Tl2ReCl6 in Fm-3m, cubic, Zn substituting for Tl, 1 in 8; DFT-PBEsol (remark: not the ground state); net spin moment of the cell 11 μB; largest spin moment on one atom 1.797 μB
Na2NbVS4 in P-6m2, hexagonal, Hf substituting for vanadium, 1 in 4; TASK; net spin moment of the cell 7 μB; largest spin moment on one atom 2.262 μB
orthorhombic copper metagermanate, Te substituting for Cu, 1 in 8; r²SCAN+D3(BJ)-ATM (remark: not the ground state); net spin moment of the cell 7 μB; largest spin moment on one atom 0.729 μB
antifluorite disodium selenide in Fm-3m, cubic, neutral H interstitial defect, 24-atom cell; WC; net spin moment of the cell 1 μB; largest spin moment on one atom 0.349 μB
C in Fd-3m, Be substituting for C, 1 in 54; DFT-HSE06 (remark: doubtful); net spin moment of the cell 2.002 μB
gamma-TaNO, Ge substituting for Ta (next to 3 N and 3 O), 1 in 12; r²SCAN+rVV10; net spin moment of the cell 1 μB; largest spin moment on one atom 0.569 μB
RbLiCrO4 in P31c, H substituting for O (5-fold site), 1 in 24; SCAN+rVV10; net spin moment of the cell 1 μB; largest spin moment on one atom 0.930 μB
Rb2CaMgSb2 in P-4m2, tetragonal, neutral Sb monovacancy, 24-atom cell; mTASK (remark: doubtful); net spin moment of the cell 1 μB
K2MgC2O6 in R-3m, rhombohedral, Ga substituting for Mg, 1 in 4; SOGGA; net spin moment of the cell 0.999 μB; largest spin moment on one atom 0.432 μB
LuSbI6 in C2, Se substituting for I (site 3 of 3), 1 in 24; rVV10 (remark: doubtful: the moment doesn't fit the electron count, so bands are partly filled on this k-mesh); net spin moment of the cell 0.750 μB; largest spin moment on one atom 0.297 μB
stannite CZGS, Re substituting for Zn, 1 in 5; DFT-PBEsol (remark: doubtful); net spin moment of the cell 0.400 μB; largest spin moment on one atom 0.067 μB
BaNi2As2O8 in R-3, Al substituting for Ni, 1 in 8; DFT-PBEsol; net spin moment of the cell 13 μB; largest spin moment on one atom 1.512 μB